Simulation summary

| Formula | Space group | Method | Remark | E_mix (ref. Ag₃SbO₄ and Li₃SbO₄, both P-43n) [meV/atom] |
|---|---|---|---|---|
| LiAg₅Sb₂O₈ | No. 81 | AM05 | doubtful: the cell and its end members may not have kept one structure | 3.569 |